## Ga/Gd co-substituted wurtzite AlN with cation-site fractions of 4.17% Ga and 4.17% Gd, zero stress, single Al₄₄Ga₂Gd₂N₄₈ SQS, homogeneous polarization switching via the nonpolar h-BN-like phase
HSE06 on r²SCAN+rVV10 geometries results
remark: not checked against measurements
switching barrier E_b: 244.0 meV per formula unit

## gallium antimonide in F4̄3m, (111)[112̄] shear test under a steady hydrostatic tensile preload of 2 GPa, otherwise free to deform, stress and strain zeroed after preloading
PBEsol results
τ_true at shear strain γ = 1.4%: 0.34 GPa
τ_true at shear strain γ = 3.5%: 0.83 GPa
τ_true at shear strain γ = 7%: 1.56 GPa
τ_true at shear strain γ = 10.5%: 2.17 GPa
τ_true at shear strain γ = 14%: 2.68 GPa
τ_true at shear strain γ = 17.5%: 3.06 GPa

## α-cristobalite SiO₂(101) with OSiMe3 and OH coverages of 2.4 and 2.4 nm⁻², Si atom (in a molecule with no bond to the surface; bonded to 3 O and C) of intact adsorbed SiPh(OMe)3, adsorption density 0.61 nm⁻²
r²SCAN ΔSCF on r²SCAN+rVV10 geometries results
remark: not checked against measurements; one of several forms of this termination
shift of the Si 2p3/2 binding energy relative to Si bonded to 3 O and C in gaseous SiPh(OMe)3: -0.14 eV
initial-state part of the Si 2p3/2 shift (relative to Si bonded to 3 O and C in gaseous SiPh(OMe)3): 0.56 eV
final-state (screening) part of the Si 2p3/2 shift (relative to Si bonded to 3 O and C in gaseous SiPh(OMe)3): -0.70 eV

## reaction Hf(cyclo[CCHCHCHCH])(NH)Cl* → Hf(cyclo[CCHCHCHCH])Cl* + NH* on Hf/N-terminated HfN(100)
r²SCAN+rVV10//rev-vdW-DF2 results
remark: the same calculation in rev-vdW-DF2 missed its lab check
intrinsic activation energy of the surface step, from the adsorbed reactant: 2.08 eV

## Ge vacancy near the GeO₂/Ge(001) interface, distance to interface 1: 5.1 Å, within Ge, site coordination: 4 Ge, Fermi level: Ge VBM, reference phase: Ge
HISS results
remark: one site in one model; a nearby site is lower; a lower state of another sort isn't counted; not checked against measurements
E_f (q = -4): 6.55 eV

## HfZrO4 in Pc, N on O's site next to Ti on Hf's site, polar orthorhombic phase, Hf and Zr in alternate (001) planes, charge +1, at a 3-fold site of O, C1 symmetry, local vibrational mode: the only one, mainly a stretch of O-N
r²SCAN results
remark: its lab check passed, but had no case like this; may lie within the host's longitudinal optical band
ω_harm: 825 1/cm
harmonic vibrational frequency with the defect's ¹⁴N replaced by ¹⁵N: 811 1/cm
¹⁸O-labelled mode wavenumber in the harmonic approximation (label replacing one ¹⁶O at 1.50 Å from the N of the defect): 809 1/cm

## 4H-SiC(0001) with one F on each top Si atom, etch step (*C)3SiF + F(g) → (*C)2SiF2 + *C• (F• breaking the Si-C back bond, from the Si side), surface unit cell of 0.98 nm²
HSE06-D3(BJ)//r²SCAN+rVV10 with a ωB97M-V cluster correction results
remark: not checked against measurements; on the hexagonally stacked one of this polytype's two terraces
E_ads of the reactant prior to reaction (more negative = stronger binding): -0.04 eV
E(product) − E(separated reactants): -1.22 eV

## tantalum disilicide in P6₂22, vacancy-assisted beryllium migration, substitutional on the Si site, paired with V_Si
r²SCAN results
remark: this method missed its lab check
activation energy for diffusion with a frozen-in vacancy concentration: 1.03 eV

## boron nitride in F4̄3m, carbon-on-boron substitution next to a silicon-on-boron substitution, charge 0, atom: Si with 4 N at 1.69 to 1.77 Å and 1 C at 1.87 Å, part of the defect
r²SCAN ΔSCF results
remark: such values missed their lab check; the frozen core may make Si's shifts 10 to 20% too large
Si 2p binding energy minus that of silicon substituting for boron in charge state +1: -1.44 eV
initial-state component of the Si 2p XPS chemical shift, referenced to silicon substituting for boron in the +1 charge state: -1.23 eV
final-state relaxation contribution to the Si 2p BE shift (reference: Si on the B sublattice at charge +1): -0.21 eV

## C2H2 adsorbed on Al-terminated NiAl(100)
detailed balance with unit sticking on rev-vdW-DF2 results
remark: this method missed its lab check on binding energies
log10 of the rate constant for desorption in s⁻¹ at 200 °C: -15.7
log10 of the rate constant for desorption in s⁻¹ at 300 °C: -10.0
log10 of the rate constant for desorption in s⁻¹ at 400 °C: -6.0

## surface reaction MoI₄(ads) + H(ads) → MoI₃(ads) + HI(ads) on Mo(110) bearing 10.7 preadsorbed H per nm², 1.12 nm² surface supercell
rev-vdW-DF2 results
remark: this method missed its lab check on clean surfaces' barriers; it may split as it lands; the barrier may be too high, as the path starts above the reactants' lowest state; close to its periodic image, so may depend on the cell's size; only an estimate, as no saddle converged
activation barrier from reactants adsorbed at infinite separation: 2.43 eV

## the aqueous oxidation of the Ge-Ge bond of Ge(OH)3-GeH3 (a cluster model of germanium) by H2O2 with NH3, 3 further explicit waters, etchant at 1 mol/L, its parts already together, multistep oxidation
ωB97M-V/C-PCM//B3LYP-D4 results
remark: this method missed its lab check; probably too high, as this functional overestimates saddles with a long O-O bond; ωB97M-V's barriers for Ge and SiGe are far above those from measured etch rates
Gibbs free energy barrier at 25 °C (largest rise from the reactants or any preceding minimum): 100.9 kJ mol⁻¹
log₁₀(k_TST/s⁻¹) per bond (25 °C, [preassociated etchant] = 1 M): -4.9

## gaseous PtF5, name: platinum pentafluoride
binary-encounter-Bethe (BEB) theory on G0W0 levels//ωB97X-D3(BJ) results
remark: not checked against measurements
σ_max (total electron-impact ionization): 10.9 Å²
electron energy at which the ionization cross section peaks: 114 eV

## monoclinic HfO2 in P21/c, Sc on Hf's site next to Ta on Hf's site, charge +1, spin 1/2, about C1 symmetry, nucleus: Ta with 7 O at 1.94 to 2.23 Å, part of the defect, 5.35 Å from the atom with the most spin
PBEsol on HSE06 geometries results
remark: transition-metal guests' couplings missed their lab check; the isotropic part lacks core polarization
¹⁸¹Ta anisotropic hyperfine parameter b (A∥ = a + 2b): 0.00 MHz

## oxygen dangling bond (two hafnium neighbors) with added hydrogen close to the interface of amorphous HfO₂ on single-layer MoS₂, in the amorphous HfO₂, 1.2 Å away from interface 1
HSE06+D3(BJ) results
remark: one site in one model; a lower structure may be missing; not checked against measurements
binding energy (positive if bound) relative to interstitial H 5.4 Å into the amorphous HfO2 (Fermi level at the VBM of monolayer MoS2): 0.20 eV
binding energy (positive if bound) relative to interstitial H 5.4 Å into the amorphous HfO2 (Fermi level at mid-gap of monolayer MoS2): 0.63 eV
binding energy (positive if bound) relative to interstitial H 5.4 Å into the amorphous HfO2 (Fermi level at the CBM of monolayer MoS2): 0.63 eV

## gallium(III) nitride, calcium-on-gallium substitution next to a scandium-on-gallium substitution, charge +1, spin 1, about Cs symmetry, nucleus: Ga with 4 N at 1.93 to 1.96 Å, 1.96 Å from the atom with the most spin, mean of 2 alike
HSE06 results
remark: the isotropic part lacks core polarization
⁶⁹Ga A-tensor eigenvalue of least magnitude: -48.2 MHz
intermediate-magnitude principal value of the ⁶⁹Ga hyperfine tensor: -50.4 MHz
principal value of A(⁶⁹Ga) with the greatest magnitude: -51.6 MHz